CsSbV (P4/nmm, no. 129) | DFT-HSE06 | calculated band gap 0.00 eV
CuAu-ordered copper indium sulfide (P4̄m2, no. 115), (001) plane strained biaxially by -0.8% | DFT-HSE06 | calculated Eg (direct) 1.273 eV | median of the energy distribution of optical transitions 6.491 eV | strain energy 0.895 meV atom⁻¹ | direction-averaged in-plane stress σip (positive for tension) -0.692 GPa; vs expt.: unstrained CuInS2 (tetragonal, I-42d): band gap 1.5 eV (direct)
AuNi₃SbSn₂ (Cm, no. 8) | TM | calculated band gap 0.00 eV
B₄Ta₃ (Immm, no. 71) | rSCAN (remark: doubtful: it includes the strain energy of another functional's geometry) | formation energy from the elements -0.82 eV per atom
N₂OZr₂ (I4/mmm, no. 139), under biaxial strain of +3% in the (100) plane, other dimensions fixed | GLLB-SC | calculated Eg (direct) 3.649 eV
MnFePt2Ni4 (Pmm2), +1.6% biaxial strain in the (001) plane | DFT-PBEsol | a-axis length 3.681 Å | cell parameter along the b axis 3.726 Å | lattice parameter c 7.133 Å | mass per unit volume 12.49 g/cm3 | mean nearest-neighbor separation 2.521 Å | d_min(Ni–first shell) 2.485 Å
ScIn2S4 (R-3m) | MGGAC | electronic density of states near the Fermi level (within about 0.2 eV) 0.448 states/eV per atom
AgNiPt₂Ti₈ (P2/m, no. 10) | DFT-r2SCAN | electronic density of states near the Fermi level (within about 0.4 eV) 1.174 states/eV per atom
Ag₂AuNi (P4/mmm, no. 123), at 1.5 GPa | DFT-HSE06 | calculated band gap 0.00 eV
Mo₂NiRuSi₂ (R3m, no. 160) | DFT-PBEsol | electronic density of states near the Fermi level (within about 0.4 eV) 0.915 states/eV per atom | degree of spin polarisation around EF 7.37 % | highest spin moment of any atom 0.384 Bohr magnetons
HgIn₄Pd (Imma, no. 74) | BEEF-vdW (remark: doubtful: it includes the strain energy of another functional's geometry) | relative energy E_rel (reference: P4/mmm ordering) 2.336 meV atom⁻¹
B₃Ga₂N₅ (Cm, no. 8), (010) plane strained biaxially by +0.75% | DFT-HSE06 | calculated Eg (direct) 5.046 eV | strain energy 1.758 meV atom⁻¹ | direction-averaged in-plane stress σip (positive for tension) 5.361 GPa
Ag₂Al₂CaMg (P3̄m1, no. 164) | TM | electronic density of states near the Fermi level (within about 0.2 eV) 0.419 states/eV per atom
dry ice (carbon dioxide) | DFT (LDA) | calculated band gap 7.49 eV
C12H16NiO2S8 (P-1) | rVV10 (remark: doubtful) | conduction-band effective mass 2.65 m₀
Hg₂STe₄Zn₃ (R3m, no. 160) | DFT-PBEsol | formation energy from the elements -0.28 eV per atom
Ag₇Cd (Fm3̄m, no. 225) | WC | electronic density of states near the Fermi level (within about 0.2 eV) 0.289 states/eV per atom
GeNiRhSi₃ (P2₁/m, no. 11) | PBEsol+DMFT | calculated band gap 0.00 eV
La2MnCo3P4 (P-4m2), on the lattice of La2MnIr3P4 | SevenNet-0 (machine-learned potential) | bulk elastic modulus 45 GPa
C₁₄H₁₆Cl₂N₂O₆ (P1̄, no. 2), at 8 GPa | r²SCAN+D3(BJ)-ATM (remark: doubtful) | hole eff. mass (directional harmonic avg.) 3.835 m₀
niobium(V) oxide (P1̄, no. 2), at 12 GPa | AK13 (remark: doubtful) | conduction-band effective mass 1.48 m₀; vs expt.: Nb2O5 (phase not stated) at ambient pressure: electron mass 3 m_e (density-of-states)
HfSe₄Sn (C2/m, no. 12) | r²SCAN+D3(BJ) | mean bond length between the Se site and its 3 nearest neighbours 2.695 Å
ScCdGa (P-6m2), on the lattice of ScAgGa | DFT (LDA) | electronic density of states near the Fermi level (within about 0.2 eV) 0.642 states/eV per atom | avg. Fermi velocity vF 4.621 10⁵ m/s
Ag2AlGaS4 (I-42m) | MACE-MPA-0 (machine-learned potential) (remark: without LO-TO splitting) | top zone-centre optical mode 409 cm-1